Computed values

r2SCAN predicts that a neutral Ir-on-Co antisite (Ir_Co) (site 2 of 2) in Mn2IrCo2PtGa2 in P-4m2 (32-atom cell) has an avg. 1NN radial relaxation around the defect (+ outward, − inward) of 0.040 Å and a greatest distance moved by any host atom of 0.043 Å.
PBEsol gives Ti on the Mo site (Ti_Mo) in tetragonal barium molybdate (1 in 4) an energy of substitution of 2.60 eV.
r2SCAN gives Pb on the Nb site (Pb_Nb) in niobium monosulfide in P-3m1 (1 in 18) an energy of substitution of 3.21 eV.
PBEsol gives KMg2Cd2As3 in R-3m a cell volume per atom of 25.1 Å^3/atom.
r2SCAN gives CaCu4P2 in P42/mnm an E_form of -0.51 eV/atom.
PET-OMat-S (machine-learned potential) gives an AlB2-type chromium diboride(10-11) slab (5.8 Å film) a specific surface energy of 1.51 J/m².
LDA gives the (0001) surface of Ga3Bi in P63/mmc (6.9 Å film) an E_vac − EF of 4.36 eV.
r2SCAN+rVV10 predicts that the (110) surface of KBaHgSb in F-43m (11.6 Å film) has a calculated minimum direct band gap of 1.109 eV.
PBEsol gives Nb on the Ti site (Nb_Ti) in SrTiSn3 in P63/mmc (1 in 6) a density of electronic states g(E) within roughly 0.4 eV on either side of the Fermi level of 0.569 states/eV per atom.
PBEsol gives the (11-20) surface of Sr2AsI in R-3m (18.2 Å film) an IP of 3.53 eV.
r2SCAN gives a neutral vacant Pt site (Va_Pt) (5-fold site) in Ca2Pt3AgGe4 in P-4m2 (30-atom cell) a density of electronic states g(E) within roughly 0.4 eV on either side of the Fermi level of 0.425 states/eV per atom.
MACE-MPA-0 (machine-learned potential) predicts that Sc2W2C3 in C2/m has an E_form of -0.46 eV/atom.